amorphous SiO2 with 4.1 OH/nm², reaction Mo(CO)6 → Mo(CO)5* + CO at a full inhibitor layer of 1,2,4-triazole (bound by triazole + OH* → C2H2N3* + H2O; 3.4 per nm²), 1.45 nm² cell | HSE06-D3(BJ)//r²SCAN+rVV10 (remark: not checked against measurements; one patch of a glass that a learned potential made; the slab has a lower form) | transition-state energy (relative to the separated reactants) 1.16 eV | activation barrier (from the adsorbed state) 1.78 eV | shift of the transition-state energy by the inhibitor (inhibited less uninhibited surface, each at its best site) 0.90 eV | reaction energy (from the separated reactants to the adsorbed products) 0.91 eV | reaction energy (from the separated reactants to the separated products) 1.08 eV
clean Co(0001) surface, reaction Ru(EtCp)2 → Ru(EtCp)* + EtCp* (Ru(EtCp)2 = bis(ethylcyclopentadienyl)ruthenium) at a full inhibitor layer of acetic acid (bound by AcOH → C2H3O2* + ½ H2; 6.8 per nm²), less one molecule per cell,, 1.47 nm² cell | optB88-vdW//r²SCAN+rVV10 (remark: not checked against measurements; from a constrained structure, not a true saddle; the inhibitors move aside, over an unknown barrier) | transition-state energy (relative to the separated reactants) 3.59 eV | activation barrier (from the adsorbed state) 4.69 eV | shift of the transition-state energy by the inhibitor (inhibited less uninhibited surface, each at its best site) 4.04 eV
pristine TiN(100), reaction [C2H5O]* + MoOCl4 → Cl* + [C2H5O]MoOCl3 at a full inhibitor layer of ethanol (bound by EtOH → C2H5O* + ½ H2; 6.7 per nm²), 1.78 nm² cell | r²SCAN+rVV10 (remark: not checked against measurements; from a constrained structure, not a true saddle) | transition-state energy (relative to the separated reactants) 0.11 eV
a-Si3N4 surface bearing 4.3 NH2 groups and 4.3 NH groups per nm², reaction [C6H5S]* + MoCl5 → Cl* + [C6H5S]MoCl4 at a full inhibitor layer of benzenethiol (bound by PhSH + NH2* → C6H5S* + NH3; 3.4 per nm²), less one molecule per cell,, 1.16 nm² cell | HSE06-D3(BJ)//r²SCAN+rVV10 (remark: not checked against measurements; from a constrained structure, not a true saddle; its edge-sharing tetrahedra may be unusually reactive; one patch of a glass that a learned potential made; the slab has a lower form) | transition-state energy (relative to the separated reactants) 0.76 eV | activation barrier (from the adsorbed state) 2.22 eV
clean W(110) surface, reaction ZrCp(NMe2)3 → C11H22N3Zr* + H* (by C-H scission; ZrCp(NMe2)3 = (cyclopentadienyl)tris(dimethylamido)zirconium), 1.13 nm² cell | RPBE//r²SCAN+rVV10 (remark: r2SCAN+rVV10 missed its lab check on barriers; crowded by its periodic images) | transition-state energy (relative to the separated reactants) 0.43 eV
clean Cu(111) surface, reaction Ta(NMe2)5 → Ta(NMe2)4* + NMe2* (Ta(NMe2)5 = pentakis(dimethylamido)tantalum) at a full inhibitor layer of acetic acid (bound by AcOH → C2H3O2* + ½ H2; 6.7 per nm²), 1.48 nm² cell | r²SCAN+rVV10 (remark: not checked against measurements; a surface atom is drawn up, over an unknown barrier; from a constrained structure, not a true saddle; the inhibitors move aside, over an unknown barrier) | transition-state energy (relative to the separated reactants) 2.13 eV | activation barrier (from the adsorbed state) 2.73 eV | shift of the transition-state energy by the inhibitor (inhibited less uninhibited surface, each at its best site) 2.23 eV
carbon-doped oxide (SiCOH) with one CH3 per Si (amorphous Si22C22O33H66 model), reaction Si-CH3 + H2O → Si-OH + CH4 of one molecule with one Si-CH3 bond, at one 1.84 Å bond picked as typical, with the attacked Si bonded to 3 O and 1 C, and the leaving C to 3 H and 1 Si at angles of 109°, 112° and 112° to the bond | PBE0-D3(BJ) on r²SCAN+rVV10 geometries (remark: barely checked against measurements; the glass is a bond-switching model; probably about 0.2 eV too low, to judge by coupled cluster on molecules) | transition-state energy (relative to the free gas and the empty glass) 1.90 eV | activation barrier (from the molecule's lowest state beside the bond) 2.12 eV
non-crystalline TiO2, reaction Ti-O + H2 → Ti-H + H-O of one molecule with one Ti-O bond, at one 1.83 Å bond picked for a low transition state, with the attacked Ti bonded to 6 O, and the leaving O to 2 Ti at an angle of 146° to the bond | rev-vdW-DF2 on r²SCAN+rVV10 geometries (remark: barely checked against measurements; a learned potential made the glass; other bonds change too; probably about 0.2 eV too low, to judge by coupled cluster on molecules; the search is unsure in glasses with a metal; reducing the cations instead may be far more favourable; the attacked bond doesn't fully break; a higher saddle may lie on the way) | transition-state energy (relative to the free gas and the empty glass) 1.24 eV | activation barrier (from the molecule's lowest state beside the bond) 0.86 eV
amorphous HfO2 with 6.7 OH/nm², reaction O-H* + HfCp(NMe2)3 → O-Hf(C5H5)(NMe2)2* + HNMe2 (HfCp(NMe2)3 = (cyclopentadienyl)tris(dimethylamido)hafnium) at a full inhibitor layer of trichloro(propyl)silane (bound by Si(nPr)Cl3 + H* → SiC3H7Cl2* + HCl; 2.5 per nm²), 1.19 nm² cell | optB88-vdW//r²SCAN+rVV10 (remark: not checked against measurements; a higher saddle may lie on the way; a spectator ligand has slipped on or left its metal; an unconfirmed saddle; one patch of a glass that a learned potential made) | transition-state energy (relative to the separated reactants) 1.61 eV | activation barrier (from the adsorbed state) 2.69 eV | shift of the transition-state energy by the inhibitor (inhibited less uninhibited surface, each at its best site) 3.34 eV
hydroxylated monoclinic ZrO2(-111) facet bearing 4.5 bridging OH groups per square nanometer, reaction O-H* + Ru(tmm)(CO)3 → O-Ru(CO)3(tmm·H)* (Ru(tmm)(CO)3 = tricarbonyl(trimethylenemethane)ruthenium) at a full inhibitor layer of bis(dimethylamino)dimethylsilane (bound by SiMe2(NMe2)2 + H* → SiC4H12N* + C2H7N; 2.3 per nm²), less one molecule per cell,, 1.33 nm² cell | r²SCAN+rVV10 (remark: not checked against measurements) | transition-state energy (relative to the separated reactants) 0.28 eV | activation barrier (from the adsorbed state) 1.29 eV | shift of the transition-state energy by the inhibitor (inhibited less uninhibited surface, each at its best site) 0.06 eV | reaction energy (from the separated reactants to the adsorbed products) -0.29 eV
clean Ru(0001) surface, reaction Ru(PhEt)(Et-chd) → Ru(PhEt)* + Et-chd* (Ru(PhEt)(Et-chd) = (1-ethyl-1,4-cyclohexadiene)(ethylbenzene)ruthenium) at a full inhibitor layer of bis(dimethylamino)dimethylsilane (bound by SiMe2(NMe2)2 → SiC6H17N2* + ½ H2; 1.9 per nm²), 1.57 nm² cell | rev-vdW-DF2//r²SCAN+rVV10 (remark: not checked against measurements; a higher saddle may lie on the way; from a constrained structure, not a true saddle; the inhibitors move aside, over an unknown barrier) | transition-state energy (relative to the separated reactants) 2.81 eV | activation barrier (from the adsorbed state) 3.50 eV | shift of the transition-state energy by the inhibitor (inhibited less uninhibited surface, each at its best site) 4.48 eV
amorphous Al2O3 with 7.2 OH/nm², reaction O-H* + MoO2Cl2 → O-MoO2Cl* + HCl at a full inhibitor layer of pivalic acid (bound by tBuCOOH + OH* → C5H9O2* + H2O; 3.6 per nm²), 1.11 nm² cell | HSE06-D3(BJ)//r²SCAN+rVV10 (remark: not checked against measurements; a higher saddle may lie on the way; from a constrained structure, not a true saddle; one patch of a glass that a learned potential made; the slab has a lower form; the true top may be higher) | transition-state energy (relative to the separated reactants) 2.40 eV | activation barrier (from the adsorbed state) 2.79 eV